DFT results

tetragonal Ti5PtZn2 (I4/mmm), (100) slab, 9.5 Å film
functional: GGA-PBEsol
density of states within about 0.2 eV of the Fermi level: 1.379 states/eV per atom

Fe3Si (P63/mmc), (0001) surface, 6.1 Å film
functional: r²SCAN
remark: doubtful
work function: 4.77 eV

monoclinic MgCdZnSe3 (Cm)
functional: AM05
theoretical widest gap near the Fermi level: 1.360 eV
theoretical gap between filled and empty levels: 1.360 eV

monoclinic FeCo4Ni8 (C2/m), (110) slab, 9.5 Å film
functional: HISS
remark: doubtful: the cells may be in different spin or electronic states, so their differences needn't come from the stated change
density of states within about 0.2 eV of the Fermi level: 0.127 states/eV per atom
spin polarisation near the Fermi level: 45.30 %
largest spin moment on one atom: 3.270 μB

monoclinic Ge3Sb2Se2Te4 (Cm), neutral Te antisite on the Ge site (Te_Ge) (site 2 of 3), 33-atom cell
functional: rVV10
remark: doubtful: it relaxed to a cell whose proportions differ from the given one's by over 8%
density of states within about 0.4 eV of the Fermi level: 0.327 states/eV per atom

hexagonal Ba6Mg6In4GaGe (P-62m)
functional: vdW-DF-cx
density of states within about 0.4 eV of the Fermi level: 0.735 states/eV per atom

trigonal Rb2LiRhBr6 (P-3m1)
functional: HSE
volume: 31.4 Å³/atom

monoclinic Ag2Zn8Ga (C2/m), (100) slab, 20.1 Å film
functional: HSE12
remark: doubtful: it includes the strain energy of another functional's geometry
surface energy: 0.96 J/m2

hexagonal MgZnGa (P-6m2), (11-20) slab, 6.5 Å film
functional: r²SCAN
surface energy: 0.90 J/m2

trigonal NaSrGaF6 (P312), F-site O (O_F), 16.7% O
functional: DD-RSH-CAM
theoretical widest gap near the Fermi level: 9.649 eV
theoretical gap between filled and empty levels: 9.649 eV
net spin moment of the cell: 1 μB
largest spin moment on one atom: 0.788 μB

rhombohedral Ba2LaTaO6 (R-3), Ba-site Bi (Bi_Ba), 1 in 6
functional: HSE
lattice constant a: 6.107 Å
lattice constant c: 14.86 Å
mean distance from the doped site to its 3 nearest neighbours: 2.379 Å
change in volume per atom: -0.649 %

Hf3Sn2S2Se8 (P-3m1), neutral Se vacancy (site 3 of 4), 45-atom cell
functional: rVV10
remark: doubtful
net spin moment of the cell: 0.209 μB
largest spin moment on one atom: 0.033 μB